First-principles data

| Formula | Space group | System | Theory | Remark | Result |
|---|---|---|---|---|---|
| IrSi | Pnma, #62 | Sn_Si, chemical-potential range limited by precipitation of the pure elements or by vacancies forming spontaneously, without other compounds as competing phases | PBEsol on r2SCAN geometries | not checked against measurements | solution energy (Ir-rich, Sn from bulk Sn) 0.05 eV; solution energy (Si-rich, Sn from bulk Sn) 1.51 eV |
| Al3Sc | Pm-3m, #221 | Cd_Al | optB86b-vdW on r2SCAN geometries | not checked against measurements | solution energy (against bulk Cd and bulk Al) 0.40 eV |
| an extra Ag atom in amorphous Ru72B28 | - | relaxed from the largest voids, mean over sites | RPBE on r2SCAN geometries | not checked against measurements; a learned potential made the glass | solution energy (against bulk Ag) 2.23 eV; solution energy at the easiest hop's saddle (against bulk Ag) 4.23 eV |
| a-As2Se3 | - | one N2 molecule, lowest-energy site in one cell, centered 2.93 Å from the nearest atom of the pristine glass, shortest contact N–Se 3.33 Å | rev-vdW-DF2 on r2SCAN+rVV10 geometries | not checked against measurements; a learned potential made the glass | solution energy (from the free gas, negative if bound) -0.13 eV |
| a-Ta3N5 | - | one H2 molecule, lowest-energy site in one cell, centered 2.31 Å from the nearest atom of the pristine glass, shortest contact H–N 2.12 Å | r2SCAN+rVV10 | not checked against measurements; a learned potential made the glass; for the intact gas, which may also react with the glass | solution energy (from the free gas, negative if bound) 0.30 eV; zero-point correction to the solution energy 0.16 eV |
| borosilicate glass with an atomic ratio B:Si = 4:15 (modeled as Si30B8O72) | - | one H2O molecule, lowest-energy site in one cell, centered 2.14 Å from the nearest atom of the pristine glass, shortest contact O–B 1.79 Å | PBE0-D3(BJ) on r2SCAN+rVV10 geometries | not checked against measurements; the glass is a bond-switching model | solution energy (from the free gas, negative if bound) -0.46 eV |
| Ni2Al3 | P-3m1 | Au on Ni's site, rich limits set by the pure elements or spontaneous vacancies, ignoring other compounds | PBEsol on r2SCAN geometries | not checked against measurements | solution energy (Ni-rich, Au from bulk Au) 0.68 eV; solution energy (Al-rich, Au from bulk Au) -0.87 eV |
| W | Pm-3n, #223 | Na_W, energetically preferred site among the inequivalent ones | PBEsol on r2SCAN geometries | not checked against measurements | solution energy (against bulk Na) 4.37 eV |
| V2AlC | P6_3/mmc, #194 | Os_Al | RPBE on r2SCAN geometries | not checked against measurements | solution energy (against bulk Os and bulk Al) 0.74 eV |
| Ti2AlN | P63/mmc | interstitial Rh | RPBE on r2SCAN geometries | not checked against measurements | solution energy (against bulk Rh) 0.72 eV |
| Ta4N3 | I4/mmm | F trapped at a vacancy of N, the lowest of the inequivalent N sites, F next to 5 Ta and 4 N, including the vacancy's formation, F taken from HF with release of H2, removed N referred to the pure element | RPBE on rescaled r2SCAN geometries | not checked against measurements | solution energy (without zero-point energy) 3.54 eV; solution energy (with zero-point energy from r2SCAN) 3.50 eV |
| Zr interstitial in hydrogenated amorphous silicon nitride (a-SiN:H, 20 at.% H) | - | charge state q = +3, electron chemical potential at midgap, average over the cells' most stable sites | r2SCAN | not checked against measurements; the glass is a bond-switching model | solution energy (against bulk Zr) 2.37 eV; solution energy (against a free Zr atom) -3.29 eV |
| WN | Pm-3m | Rh on N's site | RPBE on r2SCAN geometries | not checked against measurements | solution energy (against bulk Rh and N2) 3.21 eV |
| interstitial Zn in amorphous La2O3 | - | q = 0, ensemble mean over amorphous models, lowest-energy site in each | r2SCAN+rVV10 on r2SCAN geometries | not checked against measurements; a learned potential made the glass; charge or spin leaves the guest in some cells; the glass settled further in some cells | solution energy (against bulk Zn) 1.05 eV; solution energy (against a free Zn atom) -0.64 eV |
| TiSi2 | Fddd, #70 | Re_Ti, chemical-potential range limited by precipitation of the pure elements or by vacancies forming spontaneously, without other compounds as competing phases | PBEsol on r2SCAN geometries | not checked against measurements | solution energy (Ti-rich, Re from bulk Re) 0.46 eV; solution energy (Si-rich, Re from bulk Re) -1.55 eV |
| an extra Rh atom in amorphous GeS2 | - | charge +3, Fermi level at mid-gap, mean over cells' lowest sites | PBEsol on r2SCAN geometries | not checked against measurements; a learned potential made the glass; the guest binds to a flaw of the glass in some cells; charge or spin leaves the guest in some cells; an electronic state is unsure; the glass settled further in some cells | solution energy (against bulk Rh) 2.45 eV; solution energy (against a free Rh atom) -4.23 eV |
| Ta5N6 | P6_3/mcm, #193 | Sc_Ta, energetically preferred site among the inequivalent ones | r2SCAN | not checked against measurements; the ideal crystal is unstable in this method | solution energy (against bulk Sc and bulk Ta) -2.95 eV |
| TaN | P-6m2, #187 | Fe_Ta | optB86b-vdW on r2SCAN geometries | not checked against measurements | solution energy (against bulk Fe and bulk Ta) 2.73 eV |
| a-Y2O3 | - | one Ar atom, lowest-energy site in one cell, centered 2.14 Å from the nearest atom of the pristine glass, shortest contact Ar–Y 2.73 Å | r2SCAN on r2SCAN+rVV10 geometries | not checked against measurements; a learned potential made the glass; bonds of the glass change | solution energy (from the free gas, negative if bound) 1.54 eV |
| RuSi | Pm-3m | Sc on Ru's site | r2SCAN | not checked against measurements; may not be converged with the cell's size | solution energy (against bulk Sc and bulk Ru) 2.17 eV |
| a-SnO2 | - | one H2 molecule, lowest-energy site in one cell, centered 1.91 Å from the nearest atom of the pristine glass, shortest contact H–O 1.84 Å | r2SCAN on r2SCAN+rVV10 geometries | not checked against measurements; a learned potential made the glass; for the intact gas, which may also react with the glass | solution energy (from the free gas, negative if bound) 0.60 eV |
| RuTi | Pm-3m | Au on Ru's site | PBEsol on r2SCAN geometries | not checked against measurements | solution energy (against bulk Au and bulk Ru) 1.44 eV |
| MoC | P-6m2, #187 | Si_C, chemical-potential range limited by precipitation of the pure elements or by vacancies forming spontaneously, without other compounds as competing phases | optB86b-vdW on r2SCAN geometries | not checked against measurements | solution energy (Mo-rich, Si from bulk Si) 2.35 eV; solution energy (C-rich, Si from bulk Si) 2.80 eV |
| Pd2Si | P-62m | La on Si's site, the lowest of the inequivalent sites, rich limits set by the pure elements or spontaneous vacancies, ignoring other compounds | RPBE on r2SCAN geometries | not checked against measurements | solution energy (Pd-rich, La from bulk La) -1.43 eV; solution energy (Si-rich, La from bulk La) 0.56 eV |